First-principles data

1. Sc<sub>2</sub>Ge<sub>2</sub>Te<sub>5</sub> [P-3m1, #164], under biaxial strain of +2% in the (0001) plane: rev-vdW-DF2 out-of-plane strain ε<sub>⊥</sub> for the (0001) orientation -1.452 %
2. CuPt-ordered Ga<sub>2</sub>AsSb [R3m, #160], under biaxial strain of -1.5% in the (0001) plane: r²SCAN out-of-plane strain ε<sub>⊥</sub> for the (0001) orientation 0.689 %
3. Cd4HgTe5 [R3m], -1.6% biaxial strain in the (0001) plane: GGA-PBEsol out-of-plane strain ε<sub>⊥</sub> for the (0001) orientation 1.346 %
4. TiMo2NbS8 [P3m1], +2% biaxial strain in the (0001) plane: PBE+D3(BJ) out-of-plane strain ε<sub>⊥</sub> for the (0001) orientation -0.666 %
5. InAlSb<sub>2</sub> [P3m1, #156], under biaxial strain of +2.4% in the (0001) plane: GGA-PBE out-of-plane strain ε<sub>⊥</sub> for the (0001) orientation -1.048 %
6. anti-CdI2-type tantalum hemicarbide, under biaxial strain of +2% in the (0001) plane: GGA-PBEsol out-of-plane strain ε<sub>⊥</sub> for the (0001) orientation -1.085 %
7. MgZnO<sub>2</sub> [R-3m, #166], under biaxial strain of +0.75% in the (0001) plane: GGA-PBE out-of-plane strain ε<sub>⊥</sub> for the (0001) orientation -0.432 %
8. TaWMoS<sub>6</sub> [P3m1, #156], under biaxial strain of -0.75% in the (0001) plane: r2SCAN+D3(BJ) out-of-plane strain ε<sub>⊥</sub> for the (0001) orientation 0.319 %
9. Fe<sub>3</sub>Mn<sub>6</sub>GeSi<sub>2</sub> [P-3m1, #164], under biaxial strain of -2.25% in the (0001) plane: GGA-PBEsol out-of-plane strain ε<sub>⊥</sub> for the (0001) orientation 1.385 %
10. GaAlSb<sub>2</sub> [R3m, #160], under biaxial strain of +1% in the (0001) plane: GGA-PBE out-of-plane strain ε<sub>⊥</sub> for the (0001) orientation -0.476 %
11. SnGe [R3m], +3% biaxial strain in the (0001) plane: GGA-PBEsol out-of-plane strain ε<sub>⊥</sub> for the (0001) orientation -1.716 %
12. γ-GaSe [R3m], +3% biaxial strain in the (0001) plane: PBE+D3(BJ) out-of-plane strain ε<sub>⊥</sub> for the (0001) orientation -1.984 %
13. MgZn<sub>3</sub>O<sub>4</sub> [P3m1, #156], under biaxial strain of -1.2% in the (0001) plane: GGA-PBE out-of-plane strain ε<sub>⊥</sub> for the (0001) orientation 1.140 %
14. 2H delafossite copper indium oxide, under biaxial strain of -2% in the (0001) plane: GGA-PBEsol out-of-plane strain ε<sub>⊥</sub> for the (0001) orientation 1.290 %
15. WMoCo<sub>6</sub> [P-6m2, #187], under biaxial strain of -0.5% in the (0001) plane: GGA-PBEsol out-of-plane strain ε<sub>⊥</sub> for the (0001) orientation 0.302 %
16. Mn<sub>2</sub>SeTe [P-6m2, #187], under biaxial strain of +2.4% in the (0001) plane: GGA-PBE out-of-plane strain ε<sub>⊥</sub> for the (0001) orientation -1.888 %
17. Ta2NbCrN4 [P3m1], +1.2% biaxial strain in the (0001) plane: GGA-PBE (remark: doubtful) out-of-plane strain ε<sub>⊥</sub> for the (0001) orientation -1.190 %
18. Y<sub>2</sub>CoAgBi<sub>2</sub> [R3m, #160], under biaxial strain of -2% in the (0001) plane: GGA-PBEsol out-of-plane strain ε<sub>⊥</sub> for the (0001) orientation 1.720 %
19. MgZn2S3 [P3m1], +3% biaxial strain in the (0001) plane: DFT-LDA out-of-plane strain ε<sub>⊥</sub> for the (0001) orientation -2.039 %
20. C40 VSi2 [P6222], +2% biaxial strain in the (0001) plane: GGA-PBEsol out-of-plane strain ε<sub>⊥</sub> for the (0001) orientation -0.619 %
21. HfZr<sub>3</sub>N<sub>4</sub> [P-6m2, #187], under biaxial strain of -0.75% in the (0001) plane: GGA-PBEsol out-of-plane strain ε<sub>⊥</sub> for the (0001) orientation 0.377 %
22. Li<sub>2</sub>AgHF<sub>2</sub> [P-3m1, #164], under biaxial strain of -2.25% in the (0001) plane: GGA-PBEsol out-of-plane strain ε<sub>⊥</sub> for the (0001) orientation 1.094 %
23. Ge2Ga2Te5 [P-3m1], +1% biaxial strain in the (0001) plane: r2SCAN+rVV10 out-of-plane strain ε<sub>⊥</sub> for the (0001) orientation -0.920 %
24. NbSnS<sub>2</sub>Se<sub>2</sub> [P3m1, #156], under biaxial strain of +1.6% in the (0001) plane: rev-vdW-DF2 out-of-plane strain ε<sub>⊥</sub> for the (0001) orientation -1.065 %
25. ScInAl<sub>2</sub>O<sub>6</sub> [R3, #146], under biaxial strain of -2% in the (0001) plane: GGA-PBEsol out-of-plane strain ε<sub>⊥</sub> for the (0001) orientation 1.597 %
26. cadmium chloride (CdCl<sub>2</sub>) [R-3m, #166], under biaxial strain of +1.5% in the (0001) plane: r2SCAN+D3(BJ) out-of-plane strain ε<sub>⊥</sub> for the (0001) orientation -1.530 %
27. GaAlNP [P3m1, #156], under biaxial strain of -3% in the (0001) plane: DFT-LDA out-of-plane strain ε<sub>⊥</sub> for the (0001) orientation 1.970 %
28. Sb<sub>2</sub>Se<sub>2</sub>Te [R3m, #160], under biaxial strain of -1% in the (0001) plane: PBE+D3(BJ) out-of-plane strain ε<sub>⊥</sub> for the (0001) orientation 1.079 %
29. Al2NP [R3m], +1.5% biaxial strain in the (0001) plane: GGA-PBEsol out-of-plane strain ε<sub>⊥</sub> for the (0001) orientation -0.787 %
30. Na<sub>2</sub>LiSbO<sub>4</sub> [P-6m2, #187], under biaxial strain of -0.5% in the (0001) plane: GGA-PBEsol out-of-plane strain ε<sub>⊥</sub> for the (0001) orientation 0.422 %
31. Na<sub>2</sub>LiF<sub>3</sub> [P-3m1, #164], under biaxial strain of -2% in the (0001) plane: GGA-PBE out-of-plane strain ε<sub>⊥</sub> for the (0001) orientation 1.151 %
32. TaNbCN [P3m1, #156], under biaxial strain of +1% in the (0001) plane: GGA-PBE out-of-plane strain ε<sub>⊥</sub> for the (0001) orientation -0.524 %